Calculated properties

We ran vdW-DF2 on a neutral Ba vacancy (site 2 of 2) in Ba₆PdAu₂Ag (space group R3) (30-atom simulation cell) and found that its density of states within about 0.4 eV of the Fermi energy is 0.617 states/eV per atom. When Mg substituting for In in Sc3Zn2In (space group P4/mmm) (25% Mg) is calculated with HSE06, the density of states within about 0.4 eV of the Fermi energy is 0.523 states/eV per atom.